## Y₂Ni₂O₅ in Pbam
DFT-r2SCAN results
net moment: 0.00 μB per atom

## Mn2GaAlIn2 in P4mm
SCAN results
remark: not the ground state
net moment: 1.15 μB per atom

## CoNi₃ in R3̄m, (0001)-plane biaxial strain: -1.5%
DFT-PBEsol results
net moment: 0.86 μB per atom
measured: unstrained Co0.25Ni0.75 (alloy, Fm-3m): saturation moment per atom = 0.89 μB

## Mn3Fe3Pb2 in P-6m2
DFT (LDA) results
net moment: 1.34 μB per atom

## cobalt monogermanide (CoGe) in Pm3̄m
WC results
net moment: 0.35 μB per atom

## WFeCo3Cu3 in P-4m2
DFT (LDA) results
net moment: 0.49 μB per atom

## Au₂CoIn in P3m1
DFT-PBE results
net moment: 0.39 μB per atom

## Cr₃Fe₃Ge₂ in Amm2, +3% shear, axes [100] and [010]
DFT-PBEsol results
net moment: 0.77 μB per atom

## Cr₂Sn₂O₇ in I4₁/amd
PBE+U results
net moment: 0.00 μB per atom

## TlNiAlF₆ in P3̄1c
PBE+U results
net moment: 0.22 μB per atom

## FeCo₆Pt in P4/mmm, (110)-plane biaxial strain: +0.75%
revPBE results
net moment: 1.60 μB per atom

## CoNiC₂O₆ in R3̄
vdW-DF-cx results
net moment: 0.10 μB per atom